compound, space group, functional, λ
Zr₂TiMoGa₂, Immm, linear response in r2SCAN, 0.47